First-principles data

Compound & Method & Remark & Result \\
\hline
amorphous Nb-La-Al-O (cation ratio Nb:La:Al = 50:27:23) & r2SCAN+rVV10 & a learned potential made the glass & specific heat capacity in the harmonic approximation at 100 K 0.192 J/g·K; specific heat capacity in the harmonic approximation at 150 K 0.286 J/g·K; specific heat capacity in the harmonic approximation at 200 K 0.359 J/g·K; specific heat capacity in the harmonic approximation at 250 K 0.414 J/g·K; specific heat capacity in the harmonic approximation at 300 K 0.455 J/g·K; specific heat capacity in the harmonic approximation at 400 K 0.510 J/g·K \\
amorphous S-Te-Sb-Ge (32 at.% Te, 15 at.% Sb and 9 at.% Ge, balance S) & r2SCAN+rVV10 & a learned potential made the glass & specific heat capacity in the harmonic approximation at 500 K 0.305 J/g·K; specific heat capacity in the harmonic approximation at 600 K 0.307 J/g·K \\
amorphous IGTO (Sn:Ga:In = 49:40:11) & r2SCAN+rVV10 & a learned potential made the glass & specific heat capacity in the harmonic approximation at 500 K 0.481 J/g·K; specific heat capacity in the harmonic approximation at 600 K 0.497 J/g·K \\
amorphous W-B-Ta (40 at.% B and 5 at.% Ta, balance W) & DFT (r2SCAN) & a learned potential made the glass & specific heat capacity in the harmonic approximation at 100 K 0.0972 J/g·K; specific heat capacity in the harmonic approximation at 150 K 0.126 J/g·K; specific heat capacity in the harmonic approximation at 200 K 0.147 J/g·K; specific heat capacity in the harmonic approximation at 250 K 0.163 J/g·K; specific heat capacity in the harmonic approximation at 300 K 0.175 J/g·K; specific heat capacity in the harmonic approximation at 400 K 0.190 J/g·K \\
amorphous Sn-Zn-Si-Ga-O (cation ratio Sn:Zn:Si:Ga = 31:30:24:15) & r2SCAN+rVV10 & a learned potential made the glass & specific heat capacity in the harmonic approximation at 100 K 0.200 J/g·K; specific heat capacity in the harmonic approximation at 150 K 0.295 J/g·K; specific heat capacity in the harmonic approximation at 200 K 0.370 J/g·K; specific heat capacity in the harmonic approximation at 250 K 0.427 J/g·K; specific heat capacity in the harmonic approximation at 300 K 0.471 J/g·K; specific heat capacity in the harmonic approximation at 400 K 0.532 J/g·K \\
amorphous (Hf0.7Si0.3)O2 & r2SCAN+rVV10 & a learned potential made the glass & specific heat capacity in the harmonic approximation at 100 K 0.131 J/g·K; specific heat capacity in the harmonic approximation at 150 K 0.196 J/g·K; specific heat capacity in the harmonic approximation at 200 K 0.248 J/g·K; specific heat capacity in the harmonic approximation at 250 K 0.288 J/g·K; specific heat capacity in the harmonic approximation at 300 K 0.320 J/g·K; specific heat capacity in the harmonic approximation at 400 K 0.362 J/g·K \\
amorphous In-Si-W-O (cation ratio In:Si:W = 83:10:7) & r2SCAN+rVV10 & a learned potential made the glass & specific heat capacity in the harmonic approximation at 100 K 0.167 J/g·K; specific heat capacity in the harmonic approximation at 150 K 0.240 J/g·K; specific heat capacity in the harmonic approximation at 200 K 0.296 J/g·K; specific heat capacity in the harmonic approximation at 250 K 0.338 J/g·K; specific heat capacity in the harmonic approximation at 300 K 0.368 J/g·K; specific heat capacity in the harmonic approximation at 400 K 0.408 J/g·K \\
amorphous Ti52La36Al12 oxide & r2SCAN+rVV10 & a learned potential made the glass & specific heat capacity in the harmonic approximation at 500 K 0.577 J/g·K; specific heat capacity in the harmonic approximation at 600 K 0.597 J/g·K \\